Ba4Sr4Y4Al3SiO17N2F in #8
functional: r²SCAN
atomic volume: 14.1 Å³/atom